Computed values

[PBE] Cr3Si-type HgTi₃: ρ = 8.16 g/cm^3, energy above the lowest-energy combination of other phases = -56 meV per atom, cohesive energy per atom = 4.12 eV/atom, total DOS at the Fermi energy = 0.99 per eV per atom
[r2SCAN] BaCdSb2 (I4/mmm): ρ = 6.31 g/cm^3, energy above the lowest-energy combination of other phases = 17 meV per atom, cohesive energy per atom = 2.81 eV/atom, total DOS at the Fermi energy = 0.16 per eV per atom [expt.: density = 6.56 g/cm³ (SrZnBi2 type, single crystal, X-ray density, X-ray diffraction)]
[r2SCAN] rhombohedral RuMg₂LuO₆ (R3): ρ = 6.31 g/cm^3, energy above the lowest-energy combination of other phases = 29 meV per atom, cohesive energy per atom = 5.63 eV/atom
[r2SCAN+rVV10] cotunnite-type SnCl2 (Pnma): ρ = 4.01 g/cm^3, cohesive energy per atom = 3.25 eV/atom [expt.: density = 3.95 g/cm³ (given as specific gravity), cohesive energy = 207.9 kcal/mol, or 3.005 eV per atom (atomization energy from thermochemical data)]
[r2SCAN+U] orthorhombic FeLi₂SiO₄ (Pmn2₁): ρ = 3.27 g/cm^3, energy above the lowest-energy combination of other phases = -24 meV per atom
[r2SCAN] orthorhombic VNaTeO₆ (Ima2): ρ = 3.95 g/cm^3, energy above the lowest-energy combination of other phases = 36 meV per atom, cohesive energy per atom = 4.56 eV/atom
[r2SCAN] monoclinic HfRbOF₃ (P2₁/m): ρ = 7.06 g/cm^3, cohesive energy per atom = 5.67 eV/atom
[r2SCAN+rVV10] trigonal EuO₂H₂ (P-3m1): ρ = 5.08 g/cm^3, energy above the lowest-energy combination of other phases = 36 meV per atom, cohesive energy per atom = 4.49 eV/atom, total DOS at the Fermi energy = 0.29 per eV per atom
[r2SCAN+rVV10] orthorhombic Na₂GeS₃ (Cmc2₁): ρ = 2.42 g/cm^3, energy above the lowest-energy combination of other phases = 32 meV per atom, cohesive energy per atom = 3.56 eV/atom [expt.: Na2GeS3 (monoclinic, P21/c): density = 2.6 g/cm³ (calculated from lattice parameters, X-ray)]
[r2SCAN+rVV10] rhombohedral WRb₃O₃F₃ (R3): ρ = 4.88 g/cm^3, cohesive energy per atom = 4.98 eV/atom
[PBE] rhombohedral perovskite CoLaO₃: ρ = 7.24 g/cm^3, energy above the lowest-energy combination of other phases = 18 meV per atom, cohesive energy per atom = 5.94 eV/atom, total DOS at the Fermi energy = 0.20 per eV per atom [expt.: density = 7.3 g/cm³ (perovskite, from unit-cell volume)]
[r2SCAN+rVV10] Bi3AlO6 (R3): ρ = 8.95 g/cm^3, energy above the lowest-energy combination of other phases = 157 meV per atom, cohesive energy per atom = 4.52 eV/atom
[r2SCAN] tetragonal Al₂Zr₅Sc (I4/mmm): ρ = 5.49 g/cm^3, energy above the lowest-energy combination of other phases = 15 meV per atom, cohesive energy per atom = 5.25 eV/atom, total DOS at the Fermi energy = 0.85 per eV per atom
[r2SCAN] tetragonal Ir₃Mn₅N (P4/mmm): ρ = 12.61 g/cm^3, energy above the lowest-energy combination of other phases = 38 meV per atom, cohesive energy per atom = 5.15 eV/atom, total DOS at the Fermi energy = 0.66 per eV per atom
[r2SCAN+U] tetragonal NiK₃F₆ (P4/m): ρ = 3.04 g/cm^3, energy above the lowest-energy combination of other phases = 16 meV per atom
[r2SCAN+rVV10] hexagonal Si₃AsP₂ (P-62m): ρ = 2.65 g/cm^3, energy above the lowest-energy combination of other phases = 24 meV per atom, cohesive energy per atom = 4.23 eV/atom